Calculated properties

Within LDA, Zr<sub>3</sub>SiP [Cmcm] is found to have a density of states within about 0.2 eV of the Fermi level of 0.688 states/eV per atom.
Within HSE06, WCo<sub>4</sub>Au<sub>4</sub> [Cm] is found to have a density of states within about 0.2 eV of the Fermi level of 0.414 states/eV per atom, a spin polarisation near the Fermi level of -5.66 % and a largest spin moment on one atom of 2.314 μB.
Au<sub>3</sub>Li<sub>7</sub> [C2/m] was studied in mBEEF, where its density of states within about 0.2 eV of the Fermi level equals 0.312 states/eV per atom.
Within LDA, YHf2Al4 [I4/mmm] (+0.8% biaxial strain in the (001) plane) is found to have a density of states within about 0.2 eV of the Fermi level of 0.845 states/eV per atom.